With TASK on r²SCAN+rVV10 geometries, we obtain for a (001)-oriented SrRuO₃/P4mm-BaTiO₃/SrRuO₃ heterostructure with RuO₂-terminated electrodes under short-circuit boundary conditions (9 cation planes thick, ending in BaO, cubic perovskite SrRuO3 strained to fit the film, abrupt single-domain model, polarity named as it started) (remark: the same calculation in HSE06 missed its lab check; the film is so thin that its interfaces distort its middle; the film lost most of its polarization as it relaxed) an EC − EF at the interface that the polarisation points away from of 0.89 eV, an EC − EF at the interface that the polarisation points towards of 0.82 eV, a hole injection barrier at the electrode from which the polarization points away of 1.68 eV and a depth of the valence-band maximum below the electrode Fermi level (P toward the interface) of 1.75 eV.
With r²SCAN+rVV10, we obtain for a shorted capacitor of wurtzite AlN (0001) between Ni-ended NiSi2(001) electrodes (8 cation planes thick, fluorite-type NiSi2 strained to fit the film, abrupt single-domain model) (remark: the same calculation in HSE06 missed its lab check; an electrode reconstructed) an EC − EF at the interface that the polarisation points away from of 2.92 eV, an EC − EF at the interface that the polarisation points towards of 2.19 eV, a hole injection barrier at the electrode from which the polarization points away of 1.99 eV and a depth of the valence-band maximum below the electrode Fermi level (P toward the interface) of 2.71 eV.
Calculations on a shorted capacitor of tetragonal (P4mm) KNbO3 (001) between Al(001) electrodes (17 cation planes thick, ending in KO, fcc Al strained to fit the film, abrupt single-domain model) with RPBE on r²SCAN+rVV10 geometries (remark: the same calculation in HSE06 missed its lab check; an electrode reconstructed; sensitive to the k-mesh; carriers spilled into the film in r2SCAN+rVV10, so barriers and fields reflect a pinned band edge, not the interface) yield an EC − EF at the interface that the polarisation points away from of -0.19 eV, an EC − EF at the interface that the polarisation points towards of -0.44 eV, a hole injection barrier at the electrode from which the polarization points away of 1.82 eV and a depth of the valence-band maximum below the electrode Fermi level (P toward the interface) of 2.07 eV.
With LDA on r²SCAN+rVV10 geometries, we obtain for a shorted metal-ferroelectric-metal structure of Pca2_1 Hf₀.₅Zr₀.₅O₂(001) with Mo(110) as top and bottom electrodes (bcc molybdenum constrained to the film's in-plane cell, ordered alloy 8 cationic layers thick, one domain, sharp interfaces, 1/2 surplus hydrogen per outer-layer cation on the top-electrode side, polarization defined against cubic fluorite and pointing away from that side) (remark: the same calculation in HSE06 missed its lab check) an EC − EF at the interface that the polarisation points away from of 1.28 eV, an EC − EF at the interface that the polarisation points towards of 1.12 eV, a hole injection barrier at the electrode from which the polarization points away of 2.71 eV and a depth of the valence-band maximum below the electrode Fermi level (P toward the interface) of 2.87 eV.
Calculations on a w-GaN(0001) capacitor (Pt(111) electrodes, shorted, V = 0) (8 cation layers thick, fcc Pt strained to match the film, abrupt interfaces, single domain) with PBEsol on r²SCAN+rVV10 geometries (remark: the same calculation in HSE06 missed its lab check; in GaN, electron barriers came out too high and hole barriers too low) yield an EC − EF at the interface that the polarisation points away from of 1.14 eV, an EC − EF at the interface that the polarisation points towards of 1.22 eV, a hole injection barrier at the electrode from which the polarization points away of 0.77 eV and a depth of the valence-band maximum below the electrode Fermi level (P toward the interface) of 0.69 eV.
With RPBE on r²SCAN+rVV10 geometries, we obtain for a shorted metal-ferroelectric-metal structure of Pca2_1 Hf₀.₅Zr₀.₅O₂(111) with Ru(0001) as top and bottom electrodes (6 cation planes thick, ordered alloy, hcp Ru strained to fit the film, abrupt single-domain model, polarization counted from cubic fluorite, with Nb in place of all the outermost cations and 1/2 O added for each outermost cation at its top interface, polarized toward the top interface) (remark: the same calculation in HSE06 missed its lab check; the film became distorted at an interface) an EC − EF at the interface that the polarisation points away from of 1.72 eV, an EC − EF at the interface that the polarisation points towards of 1.60 eV, a hole injection barrier at the electrode from which the polarization points away of 2.48 eV and a depth of the valence-band maximum below the electrode Fermi level (P toward the interface) of 2.59 eV.
Calculations on (0001)-oriented wurtzite AlN between short-circuited nitrogen-terminated NbN(111) electrodes (8-cation-layer monodomain film, abrupt interfaces, NaCl-type NbN strained to match) with PBEsol on r²SCAN+rVV10 geometries (remark: the same calculation in HSE06 missed its lab check; an electrode reconstructed) yield an EC − EF at the interface that the polarisation points away from of 3.64 eV, an EC − EF at the interface that the polarisation points towards of 2.81 eV, a hole injection barrier at the electrode from which the polarization points away of 0.55 eV and a depth of the valence-band maximum below the electrode Fermi level (P toward the interface) of 1.38 eV.
With PBEsol on r²SCAN+rVV10 geometries, we obtain for (0001)-oriented wurtzite Al₀.₆₇Sc₀.₃₃N between short-circuited titanium-terminated TiN(111) electrodes (8 cation planes thick, ordered alloy with zigzag chains of the rarer cation, rock-salt TiN strained to fit the film, abrupt single-domain model, with 2/3 N added for each outermost cation at its top interface, polarized away from the top interface) (remark: the same calculation in HSE06 missed its lab check; the electrode is strained by up to 5.6%; an electrode reconstructed) an EC − EF at the interface that the polarisation points away from of 1.62 eV, an EC − EF at the interface that the polarisation points towards of 1.40 eV, a hole injection barrier at the electrode from which the polarization points away of 1.25 eV and a depth of the valence-band maximum below the electrode Fermi level (P toward the interface) of 1.46 eV.
With TASK on r²SCAN+rVV10 geometries, we obtain for a short-circuited Al(111)/HfO₂(111)/Al(111) capacitor with the film in the ferroelectric Pca2_1 phase (MFM stack with abrupt interfaces, single-domain FE of 6 cation layers, FCC aluminum strained to the FE lattice, P counted from nonpolar cubic fluorite) (remark: the same calculation in HSE06 missed its lab check) an EC − EF at the interface that the polarisation points away from of 1.68 eV, an EC − EF at the interface that the polarisation points towards of 1.90 eV, a hole injection barrier at the electrode from which the polarization points away of 4.15 eV and a depth of the valence-band maximum below the electrode Fermi level (P toward the interface) of 3.93 eV.
Calculations on a tetragonal P4mm PbTiO₃(001) ferroelectric capacitor with Pt(001) electrodes under short-circuit boundary conditions (25 cation planes thick, ending in TiO2, fcc Pt strained to fit the film, abrupt single-domain model) with r²SCAN+rVV10 (remark: the same calculation in HSE06 missed its lab check) yield an EC − EF at the interface that the polarisation points away from of 0.89 eV, an EC − EF at the interface that the polarisation points towards of 0.45 eV, a hole injection barrier at the electrode from which the polarization points away of 1.14 eV and a depth of the valence-band maximum below the electrode Fermi level (P toward the interface) of 1.59 eV.
With spin-polarized r²SCAN+rVV10 on geometries relaxed without spin, we obtain for an orthorhombic (Pca2_1) Hf₀.₅Zr₀.₅O₂(001) ferroelectric capacitor with Ti-terminated TiN(111) electrodes at zero bias (single-domain ordered alloy with 8 cation layers, abrupt contacts to rock-salt TiN strained to the film's lattice, zero of polarization at cubic fluorite, polarized away from the top contact, where 1/2 F is added per outermost cation) (remark: the same calculation in HSE06 missed its lab check) an EC − EF at the interface that the polarisation points away from of 0.56 eV, an EC − EF at the interface that the polarisation points towards of 0.53 eV, a hole injection barrier at the electrode from which the polarization points away of 4.03 eV and a depth of the valence-band maximum below the electrode Fermi level (P toward the interface) of 4.06 eV.
With r²SCAN+rVV10, we obtain for a shorted metal-ferroelectric-metal structure of Pca2_1 HfO₂(001) with Hf(0001) as top and bottom electrodes (8 cation layers, hexagonal close-packed Hf strained into lattice match with the film, sharp-interface monodomain model, P relative to Fm-3m fluorite) (remark: the same calculation in HSE06 missed its lab check; the electrode is strained by up to 5.6%) an EC − EF at the interface that the polarisation points away from of 1.25 eV, an EC − EF at the interface that the polarisation points towards of 1.68 eV, a hole injection barrier at the electrode from which the polarization points away of 3.75 eV and a depth of the valence-band maximum below the electrode Fermi level (P toward the interface) of 3.32 eV.
Calculations on an orthorhombic (Pca2_1) ZrO₂(001) ferroelectric capacitor with Ti-terminated TiN(111) electrodes at zero bias (8 cation monolayers, rocksalt TiN epitaxially strained to the ferroelectric, atomically sharp interfaces, monodomain, P referenced to the Fm-3m fluorite phase) with LDA on r²SCAN+rVV10 geometries (remark: the same calculation in HSE06 missed its lab check; a band edge is near the Fermi level in r2SCAN+rVV10, so carriers may spill into the film) yield an EC − EF at the interface that the polarisation points away from of 0.70 eV, an EC − EF at the interface that the polarisation points towards of 0.23 eV, a hole injection barrier at the electrode from which the polarization points away of 3.13 eV and a depth of the valence-band maximum below the electrode Fermi level (P toward the interface) of 3.60 eV.
Calculations on a shorted metal-ferroelectric-metal structure of Pca2_1 Hf₀.₅Zr₀.₅O₂(001) with W(110) as top and bottom electrodes (monodomain layer 8 cation planes thick, ordered cation sublattice, abrupt junctions, bcc W strained to be commensurate with the layer, P measured from cubic fluorite, N-rich upper interface (1/2 extra per outermost cation), polarized toward it) with HSE06 band edges on the r²SCAN+rVV10 line-up (remark: this method missed its lab check) yield an EC − EF at the interface that the polarisation points away from of 2.04 eV, an EC − EF at the interface that the polarisation points towards of 2.27 eV, a hole injection barrier at the electrode from which the polarization points away of 3.74 eV and a depth of the valence-band maximum below the electrode Fermi level (P toward the interface) of 3.50 eV.
With PBEsol in Quantum ESPRESSO on r²SCAN+rVV10 geometries, we obtain for a shorted metal-ferroelectric-metal structure of Pca2_1 Hf₀.₅Zr₀.₅O₂(001) with Pt(111) as top and bottom electrodes (film thickness 8 cation planes, chemically ordered alloy, face-centered cubic platinum strained in-plane to match the film, atomically sharp interfaces, single-domain state, P measured from cubic fluorite) (remark: the same calculation in HSE06 missed its lab check; the electrode is strained by up to 5.7%; an electrode reconstructed) an EC − EF at the interface that the polarisation points away from of 2.47 eV, an EC − EF at the interface that the polarisation points towards of 2.60 eV, a hole injection barrier at the electrode from which the polarization points away of 1.57 eV and a depth of the valence-band maximum below the electrode Fermi level (P toward the interface) of 1.44 eV.
Calculations on a shorted capacitor of tetragonal (P4mm) PbTiO3 (001) between Ir(001) electrodes (17 cation planes thick, ending in TiO2, fcc Ir strained to fit the film, abrupt single-domain model) with TASK on r²SCAN+rVV10 geometries (remark: the same calculation in HSE06 missed its lab check; carriers spilled into the film in r2SCAN+rVV10, so barriers and fields reflect a pinned band edge, not the interface) yield an EC − EF at the interface that the polarisation points away from of 0.65 eV, an EC − EF at the interface that the polarisation points towards of -0.42 eV, a hole injection barrier at the electrode from which the polarization points away of 1.85 eV and a depth of the valence-band maximum below the electrode Fermi level (P toward the interface) of 2.92 eV.
Calculations on a shorted capacitor of wurtzite AlN (0001) between C-ended TiC(111) electrodes (8 cation planes thick, rock-salt TiC strained to fit the film, abrupt single-domain model) with HSE06 band edges on the r²SCAN+rVV10 line-up (remark: this method missed its lab check) yield an EC − EF at the interface that the polarisation points away from of 1.45 eV, an EC − EF at the interface that the polarisation points towards of 4.17 eV, a hole injection barrier at the electrode from which the polarization points away of 4.28 eV and a depth of the valence-band maximum below the electrode Fermi level (P toward the interface) of 1.57 eV.
Calculations on a (001)-oriented SrRuO₃/P4mm-PbTiO₃/SrRuO₃ heterostructure with SrO-terminated electrodes under short-circuit boundary conditions (13 cation planes thick, ending in TiO2, cubic perovskite SrRuO3 strained to fit the film, abrupt single-domain model, polarity named as it started) with r²SCAN+rVV10 (remark: the same calculation in HSE06 missed its lab check; the film lost most of its polarization as it relaxed; sensitive to spin) yield an EC − EF at the interface that the polarisation points away from of 1.04 eV, an EC − EF at the interface that the polarisation points towards of 0.50 eV, a hole injection barrier at the electrode from which the polarization points away of 0.82 eV and a depth of the valence-band maximum below the electrode Fermi level (P toward the interface) of 1.36 eV.
With RPBE on r²SCAN+rVV10 geometries, we obtain for ferroelectric orthorhombic (Pca2_1) Hf₀.₅Zr₀.₅O₂(001) sandwiched between CoAl(110) electrodes under short-circuit conditions (idealized single-domain stack with sharp interfaces, ordered alloy film of 8 cation planes, its in-plane lattice imposed on CoAl (CsCl prototype), polarization taken as the change from cubic fluorite) (remark: the same calculation in HSE06 missed its lab check; the electrode is strained by up to 6.9%; sensitive to spin) an EC − EF at the interface that the polarisation points away from of 1.23 eV, an EC − EF at the interface that the polarisation points towards of 2.01 eV, a hole injection barrier at the electrode from which the polarization points away of 2.95 eV and a depth of the valence-band maximum below the electrode Fermi level (P toward the interface) of 2.16 eV.
With r²SCAN+rVV10, we obtain for a shorted capacitor of polar (Pca21) Hf0.5Zr0.5O2 (111) between Ni(111) electrodes (6 cation planes thick, ordered alloy, fcc Ni strained to fit the film, abrupt single-domain model, polarization counted from cubic fluorite) (remark: the same calculation in HSE06 missed its lab check) an EC − EF at the interface that the polarisation points away from of 1.56 eV, an EC − EF at the interface that the polarisation points towards of 1.66 eV, a hole injection barrier at the electrode from which the polarization points away of 3.03 eV and a depth of the valence-band maximum below the electrode Fermi level (P toward the interface) of 2.93 eV.
With PBEsol on r²SCAN+rVV10 geometries, we obtain for a short-circuited metal-insulator-metal stack of Mo(110), monoclinic P21/c HfO₂(001) and Mo(110) (8 cation planes thick, clamped to the polar phase's lattice, twofold axis a along the polar phase's long axis, bcc Mo strained to fit the film, abrupt single-domain model) (remark: the same calculation in HSE06 missed its lab check) a mean of the top- and bottom-electrode barrier heights for electrons of 1.08 eV and a hole Schottky barrier φp (top and bottom interface average) of 2.96 eV.
With HSE06 band edges on the r²SCAN+rVV10 line-up, we obtain for an MFM capacitor of tetragonal (P4mm) PbTiO₃ (001) with its TiN(001) top and bottom electrodes shorted (17 cation planes thick, ending in TiO2, rock-salt TiN strained to fit the film, abrupt single-domain model) (remark: this method missed its lab check; the electrode is strained by up to 8.1%; sensitive to the k-mesh; carriers spilled into the film in r2SCAN+rVV10, so barriers and fields reflect a pinned band edge, not the interface) an EC − EF at the interface that the polarisation points away from of 0.45 eV, an EC − EF at the interface that the polarisation points towards of 0.06 eV, a hole injection barrier at the electrode from which the polarization points away of 2.39 eV and a depth of the valence-band maximum below the electrode Fermi level (P toward the interface) of 2.78 eV.
With r²SCAN+rVV10, we obtain for a shorted capacitor of wurtzite GaN (0001) between Ti-ended TiC(111) electrodes (8 cation planes thick, rock-salt TiC strained to fit the film, abrupt single-domain model) (remark: the same calculation in HSE06 missed its lab check; a band edge is near the Fermi level in r2SCAN+rVV10, so carriers may spill into the film; in GaN, electron barriers came out too high and hole barriers too low) an EC − EF at the interface that the polarisation points away from of 0.00 eV, an EC − EF at the interface that the polarisation points towards of 0.94 eV, a hole injection barrier at the electrode from which the polarization points away of 2.31 eV and a depth of the valence-band maximum below the electrode Fermi level (P toward the interface) of 1.37 eV.
With LDA on r²SCAN+rVV10 geometries, we obtain for ferroelectric orthorhombic (Pca2_1) HfO₂(001) sandwiched between IrAl(110) electrodes under short-circuit conditions (8 cation layers, mismatch taken up by straining the CsCl-type IrAl, abrupt interfaces, no domain walls, P = 0 taken at cubic fluorite) (remark: the same calculation in HSE06 missed its lab check; sensitive to the k-mesh) an EC − EF at the interface that the polarisation points away from of 2.11 eV, an EC − EF at the interface that the polarisation points towards of 2.11 eV, a hole injection barrier at the electrode from which the polarization points away of 2.20 eV and a depth of the valence-band maximum below the electrode Fermi level (P toward the interface) of 2.20 eV.
Calculations on ferroelectric orthorhombic (Pca2_1) ZrO₂(001) sandwiched between NiAl(110) electrodes under short-circuit conditions (8 cation layers, mismatch taken up by straining the CsCl-type NiAl, abrupt interfaces, no domain walls, P = 0 taken at cubic fluorite) with RPBE on r²SCAN+rVV10 geometries (remark: the same calculation in HSE06 missed its lab check; the electrode is strained by up to 7.8%; an electrode reconstructed) yield an EC − EF at the interface that the polarisation points away from of 1.27 eV, an EC − EF at the interface that the polarisation points towards of 0.92 eV, a hole injection barrier at the electrode from which the polarization points away of 2.70 eV and a depth of the valence-band maximum below the electrode Fermi level (P toward the interface) of 3.05 eV.
With HSE06 band edges on the r²SCAN+rVV10 line-up, we obtain for a shorted capacitor of polar (Pca21) HfO2 (001) between W(110) electrodes (6 cation planes thick, bcc W strained to fit the film, abrupt single-domain model, polarization counted from cubic fluorite) (remark: this method missed its lab check; the film is so thin that its interfaces distort its middle) an EC − EF at the interface that the polarisation points away from of 2.33 eV, an EC − EF at the interface that the polarisation points towards of 2.59 eV, a hole injection barrier at the electrode from which the polarization points away of 3.86 eV and a depth of the valence-band maximum below the electrode Fermi level (P toward the interface) of 3.60 eV.
Calculations on (0001)-oriented wurtzite AlN between short-circuited titanium-terminated TiN(111) electrodes (6-cation-layer monodomain film, abrupt interfaces, NaCl-type TiN strained to match) with PBEsol on r²SCAN+rVV10 geometries (remark: the same calculation in HSE06 missed its lab check; the film is so thin that its interfaces distort its middle; sensitive to spin) yield an EC − EF at the interface that the polarisation points away from of 1.83 eV, an EC − EF at the interface that the polarisation points towards of 2.05 eV, a hole injection barrier at the electrode from which the polarization points away of 2.40 eV and a depth of the valence-band maximum below the electrode Fermi level (P toward the interface) of 2.18 eV.
With LDA on r²SCAN+rVV10 geometries, we obtain for a shorted capacitor of wurtzite Al0.67Sc0.33N (0001) on Ti-ended TiN(111) and under Ru(0001) (8 cation planes thick, ordered alloy with zigzag chains of the rarer cation, rock-salt TiN and hcp Ru strained to fit the film, abrupt single-domain model, polarized toward the top interface) (remark: the same calculation in HSE06 missed its lab check; the bottom electrode is strained by up to 5.6%) an EC − EF at the interface that the polarisation points away from of 0.49 eV, an EC − EF at the interface that the polarisation points towards of 1.32 eV, a hole injection barrier at the electrode from which the polarization points away of 2.33 eV and a depth of the valence-band maximum below the electrode Fermi level (P toward the interface) of 1.51 eV.
With LDA on r²SCAN+rVV10 geometries, we obtain for a tetragonal P4mm BaTiO₃(001) ferroelectric capacitor with Pt(001) electrodes under short-circuit boundary conditions (13 cation planes thick, ending in BaO, fcc Pt strained to fit the film, abrupt single-domain model) (remark: the same calculation in HSE06 missed its lab check) an EC − EF at the interface that the polarisation points away from of 0.42 eV, an EC − EF at the interface that the polarisation points towards of 0.75 eV, a hole injection barrier at the electrode from which the polarization points away of 1.37 eV and a depth of the valence-band maximum below the electrode Fermi level (P toward the interface) of 1.03 eV.
With RPBE on r²SCAN+rVV10 geometries, we obtain for a w-Al₀.₆₇Sc₀.₃₃N(0001) capacitor (Al(111) electrodes, shorted, V = 0) (8 cation planes thick, ordered alloy with zigzag chains of the rarer cation, fcc Al strained to fit the film, abrupt single-domain model, with 1/3 N removed and 1/3 O added for each outermost cation at its top interface, polarized away from the top interface) (remark: the same calculation in HSE06 missed its lab check) an EC − EF at the interface that the polarisation points away from of 0.74 eV, an EC − EF at the interface that the polarisation points towards of 0.98 eV, a hole injection barrier at the electrode from which the polarization points away of 2.24 eV and a depth of the valence-band maximum below the electrode Fermi level (P toward the interface) of 2.01 eV.
Calculations on a shorted capacitor of wurtzite Al0.67Sc0.33N (0001) between Ta(110) electrodes (8 cation planes thick, ordered alloy with zigzag chains of the rarer cation, bcc Ta strained to fit the film, single domain) with LDA on r²SCAN+rVV10 geometries (remark: the same calculation in HSE06 missed its lab check; the electrode is strained by up to 5.2%; an interface reacted) yield an EC − EF at the interface that the polarisation points away from of 0.63 eV, an EC − EF at the interface that the polarisation points towards of 0.69 eV, a hole injection barrier at the electrode from which the polarization points away of 2.14 eV and a depth of the valence-band maximum below the electrode Fermi level (P toward the interface) of 2.09 eV.
Calculations on a shorted capacitor of polar (Pca21) ZrO2 (001) between Si-ended NiSi2(001) electrodes (8 cation planes thick, fluorite-type NiSi2 strained to fit the film, abrupt single-domain model, polarization counted from cubic fluorite) with r²SCAN+rVV10 (remark: the same calculation in HSE06 missed its lab check; the electrode is strained by up to 5.8%; an electrode reconstructed) yield an EC − EF at the interface that the polarisation points away from of 1.22 eV, an EC − EF at the interface that the polarisation points towards of 1.04 eV, a hole injection barrier at the electrode from which the polarization points away of 3.15 eV and a depth of the valence-band maximum below the electrode Fermi level (P toward the interface) of 3.33 eV.